DFT results

AgAlCl4 (space group Pc)
functional: r²SCAN+rVV10
V/N: 26.1 Å3/atom